Calculated properties

ZnTe-based alloy (CdTe fraction: 10%, dopant: As, doping level: 10^18.2/cm³, growth temp.: 800 °C, anion share: 0.4) was studied in r²SCAN (remark: in holes, at the solubility limit), where its log10 of the doping limit per cm³ equals 20.03. Within r2SCAN meta-GGA, tetragonal Ti4La4K2O15 (P4/mmm) is found to have a volume of 14 Å³/atom. Within r²SCAN+rVV10, a (100) slab of cubic perovskite PaKO3 is found to have an ionization energy of 4.4 eV. Within r2SCAN meta-GGA, orthorhombic AlFe5Si4 (P212121) is found to have a density of 6.18 g/cm³, an energy above competing phases of 39 meV/atom, a cohesive energy of 4.82 eV/atom and a states at Fermi level of 0.49 per eV per atom. Within r²SCAN+U, trigonal MnPbSbO6 (P312) is found to have a density of 7.06 g/cm³, an energy above competing phases of 56 meV/atom and a states at Fermi level of 0.26 per eV per atom. Within r²SCAN, averaged at 300 K, tetragonal HgCs2F4 (I4/mmm) is found to have a mean hole mass of 1.12 mₑ. orthorhombic Cu3LiSiS4 (Pnma) was studied in r²SCAN+rVV10, where its net magnetic moment equals 0.0 μB/atom. orthorhombic In3CsBr4 (Pmmn) was studied in TASK, where its calculated excess of the least direct gap over the band gap in TASK equals 0.26 eV.